DFT results

[rev-vdW-DF2//r2SCAN+rVV10] Cl-saturated Ge(111) (one Cl bonded to each top Ge atom) after 3.2 Cl per nm² has been adsorbed, reaction 1/2 Cl2(g) → Cl(surface), 1.25 nm² cell (remark: r2SCAN+rVV10 missed its lab check on metals; a rebuilt layer, which a real surface needn't reach): ΔEr averaged over coverage from 0 to this value = -0.84 eV, incremental reaction energy, averaged from 1.6 per nm² up to this coverage = -1.05 eV